Hf3ZrO [Cm] | r2SCAN | shear elastic modulus: 64 GPa | modulus of elasticity: 166 GPa
ZrGa2Al [P4/mmm] | r2SCAN | shear elastic modulus: 42 GPa | modulus of elasticity: 112 GPa
YBe2 [P6/mmm, No. 191] | r2SCAN+rVV10 | shear elastic modulus: 40 GPa | modulus of elasticity: 102 GPa
Al2TaVN4 [Pmmn, No. 59] | r2SCAN | shear elastic modulus: 254 GPa | modulus of elasticity: 598 GPa
Na3Al2V3O12 [Ia-3d, No. 230] | PBEsol | shear elastic modulus: 60 GPa | modulus of elasticity: 150 GPa
Ba2CdN2 [I4/mmm, No. 139] | r2SCAN | shear elastic modulus: 26 GPa | modulus of elasticity: 66 GPa
Sc2Te3 (scandium sesquitelluride) [P2/m, No. 10] | r2SCAN+rVV10 | shear elastic modulus: 25 GPa | modulus of elasticity: 61 GPa
ScHf2N3 [P-3m1] | r2SCAN | shear elastic modulus: 183 GPa | modulus of elasticity: 443 GPa
Na13Ta3W2Se20 [Cc] | r2SCAN+rVV10 | shear elastic modulus: 7 GPa | modulus of elasticity: 19 GPa
TaNiPt [I4mm, No. 107] | r2SCAN | shear elastic modulus: 78 GPa | modulus of elasticity: 213 GPa
NaMo3Si6N12 [P-62m, No. 189] | r2SCAN+rVV10 | shear elastic modulus: 56 GPa | modulus of elasticity: 145 GPa
CoIrGa2 [Fm-3m, No. 225], treated as non-magnetic | r2SCAN+rVV10 | shear elastic modulus: 61.3 GPa | modulus of elasticity: 169 GPa
SrFeO4 (strontium ferrate(VI)) [P21/c, No. 14] | r2SCAN+U | shear elastic modulus: 27 GPa | modulus of elasticity: 72 GPa
Ge5O(AsO4)6 [R-3c] | r2SCAN+rVV10 | shear elastic modulus: 44 GPa | modulus of elasticity: 108 GPa
KLa3Pd2Te3 [P-3m1, No. 164] | r2SCAN+rVV10 | shear elastic modulus: 16 GPa | modulus of elasticity: 42 GPa
LiSr2TcO6 [I4/m, No. 87] | r2SCAN | shear elastic modulus: 41 GPa | modulus of elasticity: 109 GPa
PdSn2 [Fm-3m, No. 225] | r2SCAN | shear elastic modulus: 24 GPa | modulus of elasticity: 67 GPa
Sc8CN3 [R-3m, No. 166] | r2SCAN | shear elastic modulus: 61 GPa | modulus of elasticity: 153 GPa
Ti8C2N5 [P41212] | r2SCAN | shear elastic modulus: 174 GPa | modulus of elasticity: 422 GPa
Ti3VReNiO [I41md] | r2SCAN | shear elastic modulus: 100 GPa | modulus of elasticity: 259 GPa
Zn3Al3O8 [R-3m, No. 166] | r2SCAN | shear elastic modulus: 89 GPa | modulus of elasticity: 231 GPa
Ga3Al2O6(AsO4) [C2/m] | r2SCAN+rVV10 | shear elastic modulus: 44 GPa | modulus of elasticity: 119 GPa
ScTe (scandium monotelluride) [Fm-3m, No. 225] | r2SCAN+rVV10 | shear elastic modulus: 34 GPa | modulus of elasticity: 87 GPa
Pd2AuPb [P4/mmm, No. 123] | r2SCAN | shear elastic modulus: 20 GPa | modulus of elasticity: 57 GPa
BeZrTe [Cmcm] | r2SCAN | shear elastic modulus: 31 GPa | modulus of elasticity: 74 GPa
Fe2Pd3 [R-3m, No. 166] | r2SCAN | shear elastic modulus: 62 GPa | modulus of elasticity: 166 GPa
Ba2PdH4 [I4/mmm, No. 139] | r2SCAN+rVV10 | shear elastic modulus: 12 GPa | modulus of elasticity: 32 GPa
Hf7Pd8Sn4Sb4 [I-4m2, No. 119] | r2SCAN+rVV10 | shear elastic modulus: 54 GPa | modulus of elasticity: 142 GPa
Pd3Al [I4/mmm] | r2SCAN | shear elastic modulus: 40 GPa | modulus of elasticity: 111 GPa
Rh4CuIn5 [P4/m, No. 83] | r2SCAN+rVV10 | shear elastic modulus: 49 GPa | modulus of elasticity: 133 GPa
Ti2Ru4SnSi [I41/amd, No. 141] | r2SCAN+rVV10 | shear elastic modulus: 137 GPa | modulus of elasticity: 346 GPa
Co2MoO4(TeO3) [R3, No. 146] | r2SCAN+U+rVV10 | shear elastic modulus: 15 GPa | modulus of elasticity: 40 GPa